First-principles data

When ion-pair production in the gas phase (e + MoCl(CO) → Mo(CO)⁺ + Cl⁻ + e) is calculated with PBE0-D3(BJ)//ωB97X-D3(BJ) (remark: not checked against measurements), the thermochemical threshold at 0 K is 7.70 eV.
We ran r2SCAN on V on Ru's site at the top of the slip by 1/3[-12-10] on (10-10) in Ru in P63/mmc (remark: not checked against measurements; the reference site may not be converged) and found that its ΔE_seg (site adjacent to the fault plane, nearest position, negative = segregation favored) is -0.150 eV and its E_seg at the most stable site near the fault, negative for binding is -0.275 eV.
When a vacancy on an outer site of S in free-standing monolayer TiS3 is calculated with r2SCAN+rVV10 (remark: not checked against measurements), the charge-neutral formation energy, α-S reference is 0.26 eV, the formation energy at q = 0 under titanium-rich conditions is -1.23 eV and the formation energy at q = 0 under sulfur-rich conditions is 0.26 eV.
When the elementary step *SiH₂N(C(CH₃)(NCH(CH₃)₂))(CH(CH₃)₂) → *iPr-amd + *SiH₂ on NiSi(111) (Ni/Si-terminated) (iPr-amd: N,N'-diisopropylacetamidinate) is calculated with RPBE//rev-vdW-DF2, the forward activation barrier from the adsorbed reactant is 0.88 eV.
When the aqueous conversion of [MoO2(C2HO4)2(H2O)2] (octahedral, singlet, ligand bound by 2 carboxyl O, protonated at carboxyl O ×2) to [MoO2(C2HO4)2(H2O)] (octahedral, singlet, ligand bound by 3 carboxyl O, protonated at carboxyl O ×2) (balanced by liquid water; ligand, in any protonation state: oxalate) is calculated with ωB97M-V/SMD//B3LYP-D4 with 12 explicit outer waters and a learned potential's vibrations (remark: not checked against measurements; unsure by about 10 kJ/mol; a species often fell apart among outer waters), the ΔG° at 25 °C is 2.0 kJ mol⁻¹.
When a single boron atom substituted into the iridium lattice 3.8 Å beneath the (100) face (B relaxes off the site) is calculated with RPBE on rescaled rev-vdW-DF2 geometries (remark: the same calculation in rev-vdW-DF2 missed its lab check on pure metals; the real surface reconstructs, unlike this one), the E_form(B_Ir) with respect to BH₃(g) − 3/2 H₂(g) and solid Ir is 0.65 eV.
We ran transition-state theory on HSE06-D3(BJ)//r2SCAN+rVV10 on the reaction Ru(tmm)(CO)3 → Ru(tmm)(CO)2* + CO (Ru(tmm)(CO)3 = tricarbonyl(trimethylenemethane)ruthenium) at a full inhibitor layer of butylphosphonic acid (bound by BuPO3H2 + OH* → PC4H10O3* + H2O; 3.4 per nm²) on amorphous TiO2 with 4.1 OH per nm² (1.46 nm² cell, gas at 10 Pa) (remark: not checked against measurements; one patch of a glass that a learned potential made; with estimated vibrations) and found that its log10 of the forward rate constant from the adsorbed state (s⁻¹) at 250 °C is -10.6.
When SiH3(NiPr2) adsorbed on Si(100)-(2×1), with one H on each dimer atom (coverage 0.85 per nm², intact) is calculated with rev-vdW-DF2//r2SCAN+rVV10 (remark: not checked against measurements), the adsorption energy, defined as E(adsorbate/surface) − E(surface) − E(free adsorbate) is -0.45 eV.
When a Ga atom (with a share of the trapped electrons; neighbours O at 1.89, 1.90 and 1.92 Å; nearest metal Ga at 2.50 Å; 1.72 Å from the defect) at an O vacancy (charge 0; the missing O was bonded to 3 Ga; nearest metals Ga at 1.5 Å, Ga at 1.7 Å, Ga at 2.5 Å, In at 3.0 Å and Ga at 3.3 Å) in amorphous In-Ga-O with In:Ga = 1:1 is calculated with HSE06 ΔSCF on r2SCAN geometries (remark: not checked against measurements; a learned potential made the glass), the Ga 2p chemical shift in binding energy, referenced to the average of all Ga sites in the defect-free film is -0.47 eV.
We ran harmonic transition-state theory on rev-vdW-DF2 on the surface reaction Ti(NH₂)Cl₄(ads) → Ti(HCl)(NH)Cl₃(ads) on TiN(100) with N/Ti termination (remark: this method missed its lab check on barriers) and found that its log10(k_f/s⁻¹) at 200 °C is 0.8, its log10(k_f/s⁻¹) at 300 °C is 3.1, its log10(k_f/s⁻¹) at 400 °C is 4.7 and its log10 of the reverse rate coefficient in s⁻¹ at 300 °C is 11.8.
We ran rev-vdW-DF2 on Al(C₄H₁₀O)Cl₃ in the solid state (where C₄H₁₀O has the SMILES string CCOCC) (molecular crystal, space group P21/c, 4 formula units per primitive cell) and found that its mean r(Al–Cl) is 2.132 Å, its mean r(Al–O) is 1.848 Å, its minimum intermolecular Cl–H distance is 2.78 Å, its shortest intermolecular Cl···Cl distance is 3.44 Å, its shortest intermolecular H···H distance is 2.30 Å and its minimum intermolecular Al–C distance is 4.07 Å.
When the reaction B-O + HF → B-F + H-O of one molecule with one B-O bond in borophosphosilicate glass with three B and two P to 14 Si (modelled as Si28B6P4O75) (at one 1.36 Å bond picked for a low transition state, with the attacked B bonded to 3 O, and the leaving O to 1 B and 1 Si at an angle of 139° to the bond) is calculated with PBE0-D3(BJ) on r2SCAN+rVV10 geometries (remark: the glass is a bond-switching model; the attacked bond doesn't fully break), the calculated Γ-point band gap of the cell at the transition state is 7.82 eV and the calculated band gap E_g of the simulation cell (Γ point, product) is 7.74 eV.
When Au substitutional at the Mo site of freestanding single-layer 2H-MoSe₂ is calculated with HSE06 (remark: such values missed their lab check), the acceptor ionization energy (-/0) is 1.28 eV, the E_c − ε(-/0) is 0.70 eV and the ε(0/-1) − E_vac is -4.44 eV.
We ran transition-state theory on HSE06-D3(BJ)//r2SCAN+rVV10 on the reaction Ti(NMe2)4 → TiC8H24N4(H)* (in which the surface's O-H bond parts, with what it took from the surface in brackets; Ti(NMe2)4 = tetrakis(dimethylamido)titanium) on non-crystalline Al₂O₃ with 7.2 surface OH groups per square nanometer (1.11 nm² cell, gas at 10 Pa) (remark: r2SCAN+rVV10 missed its lab check on sticking probabilities; no saddle was found; one patch of a glass that a learned potential made; the product can fall back, so it assumes a further step that takes 1 s; the slab has a lower form) and found that its log₁₀ of the net reaction rate per surface site (s⁻¹) at 150 °C, side reactions ignored is 4.1, its log₁₀ of the net reaction rate per surface site (s⁻¹) at 250 °C, side reactions ignored is 0.5, its log₁₀ of the net reaction rate per surface site (s⁻¹) at 350 °C, side reactions ignored is -2.6 and its log₁₀ of the net reaction rate per surface site (s⁻¹) at 450 °C, side reactions ignored is -4.7.
When the surface reaction CH₃C(O)₂CHC(CH)O(ads) + O(ads) → CH₃C(O)₂CHC(C)O(ads) + OH(ads) on Mo(110) is calculated with harmonic transition-state theory on rev-vdW-DF2 (remark: this method missed its lab check on barriers), the log10 k_fwd (s⁻¹ per site, unit coverages) at 200 °C is -1.0, the log10 k_fwd (s⁻¹ per site, unit coverages) at 300 °C is 1.4, the log10 k_fwd (s⁻¹ per site, unit coverages) at 400 °C is 3.2 and the log10(k_rev/s⁻¹) at 300 °C, per site at unit coverages is 8.6.
We ran r2SCAN on substitutional N on the O site near the a-SiO₂/a-InGaZnO₄ interface, model 2 (1.5 Å into the amorphous InGaZnO4 from interface 1) (remark: one site in one model; one charge is only metastable; the glass itself may hold the carrier; the same calculation in HSE06 missed its lab check) and found that its E_t − E_v (0/-1), a-InGaZnO₄ is 2.01 eV.